DFT results

C16H13ClN2S (P-1) | r2SCAN+rVV10 | elastic stiffness C45: -2.7 GPa | elastic stiffness C46: -5.4 GPa | elastic stiffness C56: 3.1 GPa
WMoRuRh (Pmmm) | DFT-r2SCAN | elastic stiffness C11: 482 GPa | elastic stiffness C12: 227 GPa | elastic stiffness C13: 227 GPa | elastic stiffness C22: 409 GPa | elastic stiffness C23: 280 GPa | elastic stiffness C33: 410 GPa
C3H10N10O (P-1) | r2SCAN+rVV10 | elastic stiffness C11: 19.4 GPa | elastic stiffness C12: 10.0 GPa | elastic stiffness C13: 11.9 GPa | elastic stiffness C22: 54.5 GPa | elastic stiffness C23: 15.0 GPa | elastic stiffness C33: 47.7 GPa
BaLaF6 (P-1) | DFT-r2SCAN | elastic stiffness C44: 17.0 GPa | elastic stiffness C55: 13.9 GPa | elastic stiffness C66: 31.8 GPa | elastic stiffness C14: 0.5 GPa | elastic stiffness C15: 3.1 GPa | elastic stiffness C16: 8.4 GPa